The initial uptake of MoO2Cl2 after the inhibitor 3-hexyne (100 Pa; a layer with a one-molecule gap in each cell wherever it stays) on amorphous MoO3 with 4.1 OH per nm² (a model of molybdenum's native oxide) versus amorphous HfO2 with 6.7 OH per nm² (precursor at 10 Pa) was studied in transition-state theory on r2SCAN+rVV10 (no better than guessing on published processes) (remark: this method missed its lab check on sticking probabilities; first steps on ideal surfaces, not a film's selectivity; one patch of a glass that a learned potential made; the limits are for a further step that takes 1 s or no time; this approach missed its lab check on selectivity; uptake on oxidised Mo is rough), where its lower bound of log10 of the oxidized-Mo-to-HfO2 uptake-rate ratio at 550 °C equals -5.1 and its log10(r_ox-Mo/r_HfO2) upper bound (550 °C) equals -2.1.